{"formula": "aqueous conversion of [Sn(H3SiO4)(OH)4(H2O)]⁻ (octahedral, singlet, ligand bound by 1 O, protonated at O ×3) to [Sn(H3SiO4)(OH)4]⁻ (trigonal bipyramidal, singlet, ligand bound by 1 O, protonated at O ×3)", "case": "balanced by liquid water; ligand, in any protonation state: silicate", "xc": "LC-ωPBE-D3(BJ)/SMD//B3LYP-D4 with no outer waters", "remark": "not checked against measurements", "standard Gibbs energy change at 25 °C [kJ/mol]": 1.3}
{"formula": "aqueous conversion of [Pb(C2O4)(OH)(H2O)2]⁻ (square pyramidal, singlet, ligand bound by 2 carboxyl O) to [Pb(C2O4)(OH)]⁻ (trigonal pyramidal, singlet, ligand bound by 2 carboxyl O)", "case": "balanced by liquid water; ligand, in any protonation state: oxalate", "xc": "ωB97M-V/SMD//B3LYP-D4 with 12 explicit outer waters and a learned potential's vibrations", "remark": "not checked against measurements; unsure by about 10 kJ/mol", "standard Gibbs energy change at 25 °C [kJ/mol]": 7.0}
{"formula": "the aqueous conversion of [Hg(SO4)(OH)(H2O)2]⁻ (distorted seesaw, singlet, ligand bound by 1 sulfuryl O) to [Hg(SO4)(OH)(H2O)]⁻ (T-shaped, singlet, ligand bound by 1 sulfuryl O)", "case": "balanced by liquid water; ligand, in any protonation state: sulfate", "xc": "r2SCAN-D4/SMD//B3LYP-D4 with no outer waters", "remark": "not checked against measurements", "standard Gibbs energy change at 25 °C [kJ/mol]": -1.3}
{"formula": "aqueous conversion of [Ge(H3SiO4)2(OH)4]²⁻ (octahedral, singlet, ligand bound by 2 O, protonated at O ×6) to [Ge(H2SiO4)2(OH)2]²⁻ (trigonal bipyramidal, singlet, ligand bound by 3 O, protonated at O ×4)", "case": "balanced by liquid water; ligand, in any protonation state: silicate", "xc": "r2SCAN-D4/SMD//B3LYP-D4 with no outer waters", "remark": "not checked against measurements", "standard Gibbs energy change at 25 °C [kJ/mol]": 17.9}
{"formula": "aqueous conversion of [Zr(C3H7NO2)(OH)4(H2O)] (distorted octahedral, singlet, ligand bound by 1 carboxyl O, protonated at amine N) to [Zr(C3H6NO2)(OH)3(H2O)] (octahedral, singlet, ligand bound by 1 amine N and 1 carboxyl O)", "case": "balanced by liquid water; ligand, in any protonation state: β-alaninate", "xc": "PBE0-D3(BJ)/SMD//B3LYP-D4 with no outer waters", "remark": "not checked against measurements", "standard Gibbs energy change at 25 °C [kJ/mol]": -8.3}
{"formula": "the aqueous conversion of [Co(NH2OH)3(H2O)3]²⁺ (octahedral, quartet, ligand bound by 1 O on N and 2 amine N, protonated at O on N ×2 and amine N) to [Co(NH2OH)3(H2O)3]²⁺ (octahedral, quartet, ligand bound by 2 O on N and 1 amine N, protonated at O on N and amine N ×2)", "case": "ligand, in any protonation state: hydroxylamine", "xc": "ωB97M-V/SMD//B3LYP-D4 with 12 explicit outer waters and a learned potential's vibrations", "remark": "not checked against measurements; unsure by about 10 kJ/mol", "standard Gibbs energy change at 25 °C [kJ/mol]": 11.0}